## aluminium arsenate (AlAsO$_{4}$) (space group F$\bar{4}$3m)
PBEsol results
average electron effective mass: 0.50 mₑ